Formula	Space group	System	measured	Functional	Remark	Result
In3SnO6	R-3	at 300 K	-	r²SCAN	metallic, and in good metals electrons carry most of the heat; the lattice part leaves out scattering by electrons, so may be too high	electronic thermal conductivity by Wiedemann Franz at 300 K 44 W/(m K); lattice thermal conductivity 4.5 W/(m K); isotopically pure lattice thermal conductivity 4.5 W/(m K); lattice thermal conductivity in 100 nm grains 2.9 W/(m K); lattice thermal diffusivity 1.8 mm²/s; isochoric heat capacity 2.56 MJ/(m³ K); heat capacity weighted anharmonic linewidth percent of frequency 3.3
Pd2In3	P-3m1, #164	at T = 300 K	-	r²SCAN	metallic, and in good metals electrons carry most of the heat; the lattice part leaves out scattering by electrons, so may be too high	electronic thermal conductivity by Wiedemann Franz at 300 K 84 W/(m K); lattice thermal conductivity (a) 2.1 W/(m K); lattice thermal conductivity (b) 2.1 W/(m K); lattice thermal conductivity (c) 2.6 W/(m K)
Pd4S	P-421c	at 300 K	-	r²SCAN	metallic, and in good metals electrons carry most of the heat; the lattice part leaves out scattering by electrons, so may be too high	electronic thermal conductivity by Wiedemann Franz at 300 K 13 W/(m K); lattice thermal conductivity 1.5 W/(m K); isotopically pure lattice thermal conductivity 1.5 W/(m K); lattice thermal conductivity in 100 nm grains 1.4 W/(m K); lattice thermal diffusivity 0.57 mm²/s; isochoric heat capacity 2.64 MJ/(m³ K); heat capacity weighted anharmonic linewidth percent of frequency 4.8
Ta3Sn	Pm-3n, #223	at T = 300 K	-	r²SCAN	metallic, and in good metals electrons carry most of the heat; the lattice part leaves out scattering by electrons, so may be too high	electronic thermal conductivity by Wiedemann Franz at 300 K 4.9 W/(m K); lattice thermal conductivity 7.0 W/(m K); isotopically pure lattice thermal conductivity 7.1 W/(m K); lattice thermal conductivity in 100 nm grains 5.5 W/(m K); lattice thermal diffusivity 3.3 mm²/s; isochoric heat capacity 2.16 MJ/(m³ K); heat capacity weighted anharmonic linewidth percent of frequency 1.1
AlB2-type MnB2	P6/mmm, #191	at T = 300 K	thermal conductivity = 10.2 W/(m K)	r²SCAN	metallic, and in good metals electrons carry most of the heat; the lattice part leaves out scattering by electrons, so may be too high	electronic thermal conductivity by Wiedemann Franz at 300 K (PBEsol) 27 W/(m K); lattice thermal conductivity 80 W/(m K); isotopically pure lattice thermal conductivity 92 W/(m K); lattice thermal conductivity in 100 nm grains 31 W/(m K); lattice thermal diffusivity 24 mm²/s; isochoric heat capacity 3.37 MJ/(m³ K); heat capacity weighted anharmonic linewidth percent of frequency 0.46
D019 Fe3Ge	P6_3/mmc, #194	at T = 300 K	-	r²SCAN	metallic, and in good metals electrons carry most of the heat; the lattice part leaves out scattering by electrons, so may be too high	electronic thermal conductivity by Wiedemann Franz at 300 K (PBEsol) 39 W/(m K); lattice thermal conductivity (a) 3.7 W/(m K); lattice thermal conductivity (b) 3.7 W/(m K); lattice thermal conductivity (c) 6.3 W/(m K)
ε-Fe2N-type W2C	-	at T = 300 K	W2C (hexagonal): thermal conductivity = 29.31 W/(m K); W2C (phase not stated): thermal conductivity = 29 W/(m K) (298 K)	r²SCAN	metallic, and in good metals electrons carry most of the heat; the lattice part leaves out scattering by electrons, so may be too high	electronic thermal conductivity by Wiedemann Franz at 300 K 16 W/(m K); lattice thermal conductivity (a) 14 W/(m K); lattice thermal conductivity (b) 14 W/(m K); lattice thermal conductivity (c) 12 W/(m K)
L12 MnNi3	Pm-3m, #221	at T = 300 K	-	r²SCAN	metallic, and in good metals electrons carry most of the heat; the lattice part leaves out scattering by electrons, so may be too high	electronic thermal conductivity by Wiedemann Franz at 300 K (PBEsol) 130 W/(m K); lattice thermal conductivity 32 W/(m K); isotopically pure lattice thermal conductivity 38 W/(m K); lattice thermal conductivity in 100 nm grains 25 W/(m K); lattice thermal diffusivity 9.6 mm²/s; isochoric heat capacity 3.39 MJ/(m³ K); heat capacity weighted anharmonic linewidth percent of frequency 0.49
HfAl4C4	P-3m1	at 300 K	-	r²SCAN	metallic, and in good metals electrons carry most of the heat; the lattice part leaves out scattering by electrons, so may be too high	electronic thermal conductivity by Wiedemann Franz at 300 K 6.7 W/(m K); lattice thermal conductivity (a) 23 W/(m K); lattice thermal conductivity (b) 23 W/(m K); lattice thermal conductivity (c) 6.0 W/(m K)
NiSi	Pmmn, #59	at T = 300 K	-	r²SCAN	metallic, and in good metals electrons carry most of the heat; the lattice part leaves out scattering by electrons, so may be too high	electronic thermal conductivity by Wiedemann Franz at 300 K 76 W/(m K); lattice thermal conductivity 15 W/(m K); isotopically pure lattice thermal conductivity 16 W/(m K); lattice thermal conductivity in 100 nm grains 10 W/(m K); lattice thermal diffusivity 4.7 mm²/s; isochoric heat capacity 3.21 MJ/(m³ K); heat capacity weighted anharmonic linewidth percent of frequency 1.3
δ-FeAl3Si2	Pbcn, #60	at T = 300 K	-	r²SCAN	metallic, and in good metals electrons carry most of the heat; the lattice part leaves out scattering by electrons, so may be too high	electronic thermal conductivity by Wiedemann Franz at 300 K 9.9 W/(m K); lattice thermal conductivity 5.9 W/(m K); isotopically pure lattice thermal conductivity 6.0 W/(m K); lattice thermal conductivity in 100 nm grains 4.1 W/(m K); lattice thermal diffusivity 2.4 mm²/s; isochoric heat capacity 2.50 MJ/(m³ K); heat capacity weighted anharmonic linewidth percent of frequency 1.6
eta-Mn3N2	-	at T = 300 K	-	r²SCAN	metallic, and in good metals electrons carry most of the heat; the lattice part leaves out scattering by electrons, so may be too high	electronic thermal conductivity by Wiedemann Franz at 300 K (PBEsol) 12 W/(m K); lattice thermal conductivity 21 W/(m K); isotopically pure lattice thermal conductivity 21 W/(m K); lattice thermal conductivity in 100 nm grains 15 W/(m K); lattice thermal diffusivity 6.5 mm²/s; isochoric heat capacity 3.20 MJ/(m³ K); heat capacity weighted anharmonic linewidth percent of frequency 1.0
CrB-type ZrSi	-	at T = 300 K	ZrSi (phase not stated): thermal conductivity = 15.6 W/(m K) (293 K)	r²SCAN	metallic, and in good metals electrons carry most of the heat; the lattice part leaves out scattering by electrons, so may be too high	electronic thermal conductivity by Wiedemann Franz at 300 K 55 W/(m K); lattice thermal conductivity 35 W/(m K); isotopically pure lattice thermal conductivity 39 W/(m K); lattice thermal conductivity in 100 nm grains 16 W/(m K); lattice thermal diffusivity 17 mm²/s; isochoric heat capacity 2.06 MJ/(m³ K); heat capacity weighted anharmonic linewidth percent of frequency 0.31
NiAs-type IrSn	P63/mmc	at 300 K	-	r²SCAN	metallic, and in good metals electrons carry most of the heat; the lattice part leaves out scattering by electrons, so may be too high	electronic thermal conductivity by Wiedemann Franz at 300 K 75 W/(m K); lattice thermal conductivity (a) 5.2 W/(m K); lattice thermal conductivity (b) 5.2 W/(m K); lattice thermal conductivity (c) 10 W/(m K)